Within DFT-PBEsol, BiFeSc4 [C2/c] is found to have a volume of 22.0 Å³/atom. BrI5Zr2 [Amm2] was studied in optB88-vdW, where its formation energy equals -1.54 eV/atom. Within DFT-PBEsol, Cu substituting for Rh (next to 1 P) in Rh2Ni2AsP [P4mm] (1 in 8) is found to have a substitution energy of 1.70 eV. Within r2SCAN+rVV10, the (100) facet of BiBrMnS2 [C2/m] (18.7-Å-thick slab) (remark: not the ground state) is found to have a calculated band gap of 0.50 eV. Nb2PdS3Se3 [Cm] was studied in rVV10, where its formation energy equals -0.80 eV/atom. Within DFT (r2SCAN), a neutral antimony self-interstitial (Sb_i) in AlIn3P2Sb2 [Fmm2] (32-atom supercell) is found to have a largest shift of a host atom of 1.036 Å. Within hybrid DFT (HSE06), the (111) facet of Cs2CeCl6 (cesium hexachlorocerate(IV)) [Fm-3m] (12.2-Å-thick slab) is found to have a surface energy of 0.04 J/m2. Within DFT (r2SCAN), the (11-20) facet of FGeSr [R-3m] (6.1-Å-thick slab) is found to have a mean distance to the nearest neighbour of 2.454 Å, a distance between the film's outermost nuclei of 4.512 Å and a shortest distance between two atoms of 2.432 Å.